Calculated properties

crystalline InGaZnO4 (R3m) at a substitutional S doping level of 3.1×10²¹/cm³ (O-site fraction 6.25%) (crystal with Ga and Zn in separate layers, periodic array of neutral dopants, site beside 1 Ga and 3 Zn, at the undoped r2SCAN lattice, site symmetry 3m, no spin-orbit coupling) was studied in r²SCAN (remark: not checked against measurements; another form is close in energy, and other methods may prefer it), where its calculated energy gap between the highest occupied and lowest unoccupied bands of the doped cell on the k-point mesh equals 1.517 eV.

Within PBE0-D3(BJ)//ωB97X-D3(BJ), the reaction FeI2(CO)(g) + e⁻ → FeI(CO)⁺(g) + I(g) + 2e⁻ (remark: not checked against measurements; includes a large, rough spin-orbit shift) is found to have a thermochemical threshold at 0 K of 10.37 eV.

the reaction SiH3* → SiH2* + H* on Mo(110) was studied in rev-vdW-DF2, where its stretched Si-H bond length in the TS geometry (bond breaking) equals 1.85 Å, its transition-state imaginary-mode wavenumber with immobile slab atoms, sign dropped equals 393 1/cm, its net Bader charge of the adsorbate at the transition state equals -0.58 e and its zero-point energy correction to the forward activation energy equals -0.04 eV.

Within HSE06 on r2SCAN geometries, an O atom (bonded to 2 In and 1 Zn; 2.51 Å from the defect) at interstitial H (charge -1; as a hydroxyl; nearest metals Ga at 2.4 Å, Zn at 2.5 Å, Zn at 2.5 Å, In at 2.6 Å and In at 3.1 Å) in amorphous InGaZnO4 with a low mass density of 5.24 g cm⁻³ (remark: such values missed their lab check; a learned potential made the glass; metals trap two of the electrons, and in HSE06 such forms are almost never as stable as charge +1; includes a lasting rearrangement of the glass; the sign means little, as η is near 1) is found to have a ¹⁷O quadrupole coupling constant (C_Q) of 3.84 MHz.

The reaction In* + 3 F* + 3 H2(g) → In vacancy + InH3(g) + 3 HF(g) at a top In atom (originally bonded to 3 O and 3 F) on fluorinated bixbyite In2O3(111) with 3.4 F/nm² (1.78 nm² surface cell) was studied in RPBE//r2SCAN+rVV10 (remark: r2SCAN+rVV10 missed its lab check on which materials etch), where its overall reaction energy, normalized per atom removed equals 5.03 eV.

N vacancy close to the GaN(1-100)/SiO2 interface (4.4 Å deep in GaN, measured from interface 2, 4-fold coordinated by Ga) was studied in HSE06 (remark: one site in one model; this method missed its lab check), where its vertical charge transition level above the GaN VBM (charge +1 → 0) equals 3.65 eV, its E_rel (q: +1 → 0, after the vertical transition) equals 0.68 eV, its vertical charge transition level above the GaN VBM (charge 0 → +1) equals 2.15 eV, its E_rel (q: 0 → +1, after the vertical transition) equals 0.82 eV and its ΔQ (+1/0) equals 3.5 amu^½ Å.

Within r²SCAN, the asymmetric 35.4° grain boundary (1 -4 1)/(-11 -4 5) (Σ27) in bcc Nb (remark: may depend on the cell's size) is found to have a maximum interstitial hole radius, hole centre to nearest atom centre of 2.22 Å.

gaseous SnMeBr3 (name: tribromo(methyl)tin) was studied in binary-encounter-Bethe (BEB) theory on Hartree-Fock orbitals with an ωB97M-V threshold (remark: not checked against measurements), where its electron-impact TICS at 12 eV equals 0.567 Å², its electron-impact TICS at 15 eV equals 3.33 Å², its electron-impact TICS at 20 eV equals 7.96 Å², its electron-impact TICS at 30 eV equals 13.6 Å², its electron-impact TICS at 50 eV equals 17.5 Å² and its electron-impact TICS at 70 eV equals 17.8 Å².